| formula | symmetry | method | remark | result |
|---|---|---|---|---|
| YZn3P3 | No. 194 | vdW-DF-C09 | doubtful: it includes the strain energy of another functional's geometry | formation energy from the elements -0.54 eV/atom |
| Na2ZnSiTe4 | No. 82 | PET-OMAD-S (machine-learned potential) | without LO-TO splitting | highest phonon wavenumber at q = 0 (without LO–TO splitting) 355 1/cm |
| ScRh3B2 | P6/mmm | DFT (PBEsol) | - | bulk modulus B 240 GPa |
| RuIrGa2 | No. 123 | DFT (PBEsol) | - | elastic stiffness coefficient c44 105.2 GPa; ν (Hill average) 0.311; longitudinal wave velocity of the polycrystalline aggregate 5.323 km/s; transverse wave speed cT in a polycrystalline solid 2.786 km/s; Debye temperature ΘD from the average sound velocity 389.4 K |